Computed values

formula  symmetry  method  difference between the lowest direct and fundamental band gaps (E_dir − Eg) in DD-r2SCANH [eV]
AsIrS  R3m  DD-r2SCANH with spin-orbit coupling  1.05
AlCo3O6  R-3  DD-r2SCANH  0.02
GeI3Rb  R3m  DD-r2SCANH with spin-orbit coupling  0.14
ordered InSe0.75S0.25  P6_3mc  DD-r2SCANH with spin-orbit coupling  0.00
Mg2O4Si  Cmc2_1  DD-r2SCANH  0.00
As2BaBe2  P-3m1  DD-r2SCANH with spin-orbit coupling  0.46
Cd2F7Ga  P2_1/c  DD-r2SCANH with spin-orbit coupling  0.02
spinel In2O4Zn  Fd-3m  DD-r2SCANH with spin-orbit coupling  0.02
ordered LuI0.5Br2.5  Fdd2  DD-r2SCANH with spin-orbit coupling  0.00
O2SSc2  P-3m1  DD-r2SCANH  0.79
Cs2HgSnTe4  C2/c  DD-r2SCANH with spin-orbit coupling  0.00
ordered MgSe0.5S0.5  Pna2_1  DD-r2SCANH with spin-orbit coupling  0.00
AlBeNO3Si  P2_1/m  DD-r2SCANH  0.28
ordered Zr0.75Ti0.25O2  P2_1  DD-r2SCANH with spin-orbit coupling  0.00
BaN4SiW  P6_3  DD-r2SCANH with spin-orbit coupling  0.09
TaNbO2I4  P1  DD-r2SCANH with spin-orbit coupling  0.09
ZnBeTe2  P-4m2  DD-r2SCANH with spin-orbit coupling  0.34
AgVWO6  Cc  DD-r2SCANH with spin-orbit coupling  0.06
Mg3GeSb4(BF4)4F18  P1  DD-r2SCANH with spin-orbit coupling  0.04
NaO3Ta  R-3c  DD-r2SCANH with spin-orbit coupling  0.02
Zn2SnON2  I-4m2  DD-r2SCANH with spin-orbit coupling  0.00
As2CaO6  P6_3/mcm  DD-r2SCANH with spin-orbit coupling  0.31
AlAsO4  I41md  DD-r2SCANH with spin-orbit coupling  0.00
GeS2  Cmmm  DD-r2SCANH with spin-orbit coupling  0.00